Calculated properties

clean, distorted cubic TaN(100) surface, surface Ta atom (bonded to 4 N, and to N of the adsorbate; 0.6 Å below the adsorbate-free surface's top heavy atom) beside reacted trisilylamine (split into SiH2 (on N and Ta), 3 × H (on Ta) and H4NSi2 (on N and Ta)), adsorption density 0.65 nm⁻²
functional: r²SCAN+rVV10
remark: the thin slab distorts; the surface is metastable, as it has a lower form; other products may be lower
minimum bond distance r<sub>min</sub>(Ta–N): 2.15 Å
longest Ta-N bond distance: 2.43 Å
surface–adsorbate Ta–N bond length: 2.13 Å